Simulation summary

Crystal, Space group, Case, Method, Remark, Result
2H-YCuO2, -, "V_{O}, in the growth limit that most favours this defect", r2SCAN with HSE06 band edges, further charges may be stable, formation energy with Fermi level at valence band top (charge +2) 1.66 eV; formation energy with Fermi level at valence band top (charge +1) 2.63 eV; formation energy with Fermi level at valence band top (charge 0) 3.96 eV
B1 CaSe, -, "V_{Ca}, in the growth limit that most favours this defect", r2SCAN+rVV10 with HSE06 band edges, -, formation energy with Fermi level at valence band top (charge -1) 3.03 eV; formation energy with Fermi level at valence band top (charge -2) 3.87 eV
Cu2InAlS4, I-4, "S vacancy, in the growth that favours it most", r2SCAN with HSE06 band edges, -, formation energy with Fermi level at valence band top (charge 0) 1.65 eV; formation energy with Fermi level at valence band top (charge -1) 3.82 eV; formation energy with Fermi level at valence band top (charge -2) 5.94 eV
cubic Au3NbTe4, "P-43m, cubic", "Au_{i}, in the growth limit that most favours this defect", r2SCAN+rVV10 with HSE06 band edges, further charges may be stable, formation energy with Fermi level at valence band top (charge +1) 0.40 eV; formation energy with Fermi level at valence band top (charge 0) 1.29 eV
tetragonal Cd5TeS4, "I-4m2, tetragonal", "N_{S}, 4f site at (0, 0.5, 0.64), at the chemical potential limit giving the lowest defect formation energy", r2SCAN+rVV10 with HSE06 band edges, -, formation energy with Fermi level at valence band top (charge +1) 3.92 eV; formation energy with Fermi level at valence band top (charge 0) 3.31 eV; formation energy with Fermi level at valence band top (charge -1) 3.40 eV
kesterite Cu2MgSnSe4, -, "Li_{Mg}, in the growth limit that most favours this defect", r2SCAN with HSE06 band edges, -, formation energy with Fermi level at valence band top (charge 0) 0.73 eV; formation energy with Fermi level at valence band top (charge -1) 0.78 eV
orthorhombic Li2MgBr4, "Cmmm, orthorhombic", "Al_{Mg}, in the growth limit that most favours this defect", r2SCAN with HSE06 band edges, further charges may be stable, formation energy with Fermi level at valence band top (charge +1) -2.63 eV; formation energy with Fermi level at valence band top (charge 0) 1.66 eV; formation energy with Fermi level at valence band top (charge -1) 5.91 eV
orthorhombic InGaAlSb3, "Imm2, orthorhombic", "V_{Sb}, 2b position, fractional coordinates 0, 0.5, 0.91, optimal growth conditions for forming the defect", r2SCAN+rVV10 with HSE06 band edges, further charges may be stable, formation energy with Fermi level at valence band top (charge +1) 1.80 eV; formation energy with Fermi level at valence band top (charge 0) 2.14 eV; formation energy with Fermi level at valence band top (charge -1) 2.41 eV; formation energy with Fermi level at valence band top (charge -2) 3.15 eV; formation energy with Fermi level at valence band top (charge -3) 4.31 eV
tetragonal Cu2MoSe4, "P-42m, tetragonal", "H_{i}, in the growth limit that most favours this defect", r2SCAN+rVV10 with HSE06 band edges, further charges may be stable, formation energy with Fermi level at valence band top (charge +1) 0.89 eV; formation energy with Fermi level at valence band top (charge -1) 3.09 eV
SrCaMgSbAs, Cmc21, "C on As's site, in the growth that favours it most", r2SCAN+rVV10 with HSE06 band edges, -, formation energy with Fermi level at valence band top (charge 0) 2.58 eV; formation energy with Fermi level at valence band top (charge -1) 3.10 eV
RhSbSe, P213, "I on Se's site, in the growth that favours it most", r2SCAN with HSE06 band edges, further charges may be stable, formation energy with Fermi level at valence band top (charge +1) 0.95 eV; formation energy with Fermi level at valence band top (charge 0) 2.09 eV
CdZn3Se4, P-4m2, "Zn vacancy, site 2f at 0.5 0.5 0.26, in the growth that favours it most", r2SCAN+rVV10 with HSE06 band edges, further charges may be stable, formation energy with Fermi level at valence band top (charge +2) 1.80 eV; formation energy with Fermi level at valence band top (charge 0) 2.25 eV; formation energy with Fermi level at valence band top (charge -1) 2.38 eV; formation energy with Fermi level at valence band top (charge -2) 3.25 eV